We ran r2SCAN meta-GGA on NaErS₂ in R3̄m and found that its Frohlich binding (hole) is 85 meV and its Frohlich binding (electron) is 72 meV.
When Mg3MoO6 in R3 is calculated with r2SCAN meta-GGA, the Frohlich binding (hole) is 318 meV and the Frohlich binding (electron) is 319 meV.
When monoclinic As2Se3 in P21/c is calculated with r2SCAN meta-GGA, the Frohlich binding (hole) is 13 meV and the Frohlich binding (electron) is 12 meV.
When Mg₃Nb₂O₈ in C2/m is calculated with r2SCAN meta-GGA, the Frohlich binding (hole) is 361 meV and the Frohlich binding (electron) is 337 meV.
When WSeS in P-3m1 is calculated with r2SCAN meta-GGA, the Frohlich binding (hole) is 0.4 meV and the Frohlich binding (electron) is 0.3 meV.
We ran r2SCAN meta-GGA on β-gallia and found that its Frohlich binding (hole) is 340 meV and its Frohlich binding (electron) is 88 meV.
When Nb2Se9 in P-1 is calculated with r2SCAN meta-GGA, the Frohlich binding (hole) is 26 meV and the Frohlich binding (electron) is 15 meV.
We ran r2SCAN meta-GGA on magnesium orthovanadate in Cmce and found that its Frohlich binding (hole) is 359 meV and its Frohlich binding (electron) is 484 meV.
When SnGe₃O₈ in Immm is calculated with r2SCAN meta-GGA, the Frohlich binding (hole) is 213 meV and the Frohlich binding (electron) is 90 meV.
We ran r2SCAN meta-GGA on orthorhombic germanium(II) sulfide in Pnma and found that its Frohlich binding (hole) is 29 meV and its Frohlich binding (electron) is 19 meV.
When Sr₂Hf₃O₈ in C2/m is calculated with r2SCAN meta-GGA, the Frohlich binding (hole) is 368 meV and the Frohlich binding (electron) is 240 meV.
We ran r2SCAN meta-GGA on AgCu₂PS₄ in Pmn2₁ and found that its Frohlich binding (hole) is 15 meV and its Frohlich binding (electron) is 9 meV.
When InAl₃N₄ in Cm is calculated with r2SCAN meta-GGA, the Frohlich binding (hole) is 167 meV and the Frohlich binding (electron) is 58 meV.
When beta-trigermanium tetranitride in P6₃/m is calculated with r2SCAN meta-GGA, the Frohlich binding (hole) is 240 meV and the Frohlich binding (electron) is 57 meV.
When BaCu₂Te₂ in Pnma is calculated with r2SCAN meta-GGA, the Frohlich binding (hole) is 11 meV and the Frohlich binding (electron) is 13 meV.
We ran r2SCAN meta-GGA on CdZn4Se4S in Imm2 and found that its Frohlich binding (hole) is 29 meV and its Frohlich binding (electron) is 13 meV.
When ZnWO4 in P2/c is calculated with r2SCAN meta-GGA, the Frohlich binding (hole) is 204 meV and the Frohlich binding (electron) is 177 meV.
When β-calcium orthosilicate is calculated with r2SCAN meta-GGA, the Frohlich binding (hole) is 735 meV and the Frohlich binding (electron) is 164 meV.
We ran r2SCAN meta-GGA on Ge₄SeS₃ in P1̄ and found that its Frohlich binding (hole) is 25 meV and its Frohlich binding (electron) is 16 meV.
When Ag₂CdSnSe₂S₂ in C2 is calculated with r2SCAN meta-GGA, the Frohlich binding (hole) is 17 meV and the Frohlich binding (electron) is 6 meV.
We ran r2SCAN meta-GGA on calcium scandium oxide in Pnma and found that its Frohlich binding (hole) is 305 meV and its Frohlich binding (electron) is 203 meV.
We ran r2SCAN meta-GGA on chalcopyrite Ga2AsP in I-42d and found that its Frohlich binding (hole) is 8 meV and its Frohlich binding (electron) is 4 meV.
We ran r2SCAN meta-GGA on La2ZnPtO6 in P21/c and found that its Frohlich binding (hole) is 152 meV and its Frohlich binding (electron) is 118 meV.
When HgCd₇Te₈ in F4̄3m is calculated with r2SCAN meta-GGA, the Frohlich binding (hole) is 13 meV and the Frohlich binding (electron) is 5 meV.